{"compound": "C2N4Zr", "space_group": "No. 58", "method": "r2SCAN+rVV10", "mean atomic volume [Å³ per atom]": 15}
{"compound": "Ni3O6W", "space_group": "No. 146", "method": "r2SCAN+U", "mean atomic volume [Å³ per atom]": 10}
{"compound": "S4WZn", "space_group": "No. 82", "method": "r2SCAN+rVV10", "mean atomic volume [Å³ per atom]": 24}
{"compound": "B49C7Tm3", "space_group": "No. 1", "method": "DFT-r2SCAN", "mean atomic volume [Å³ per atom]": 8}